Calculated properties

H_O in a-InGaZnO4 (cooling rate 3 K/ps) was studied in r2SCAN (remark: a learned potential made the glass; not checked against measurements; the RPA puts such levels lower in energy; leaves out sites that trap nothing; some of its traps are shallow in r2SCAN, and may ionise in a larger cell), where its std. dev. of the charge-state transition level ε(+1/-1) over sites equals 0.23 eV and its σ of ε(+1/-1) over sites, after any downhill hop at each charge equals 0.18 eV.